| compound | case | theory | result |
|---|---|---|---|
| gaseous ZrCl2(OH)⁻ | singlet, anion of: dichloro(hydroxo)zirconium | ωB97X-D3(BJ) | zero-point energy 0.368 eV; harmonic wavenumber of the lowest-frequency vibration 74 cm^-1; harmonic wavenumber of the highest-frequency mode 3834 cm^-1 |
| gaseous Ir(MeCp)(C2H4)2⁺ | doublet, cation of: bis(ethylene)(methylcyclopentadienyl)iridium | ωB97X-D3(BJ) | zero-point energy 6.091 eV |
| gaseous Ti(NEtMe)2 | name: bis(ethylmethylamido)titanium | ωB97X-D3(BJ) | zero-point energy 5.995 eV |
| gaseous Rh(PMe3)⁺ | triplet, cation of: (trimethylphosphine)rhodium | ωB97X-D3(BJ) | zero-point energy 3.144 eV |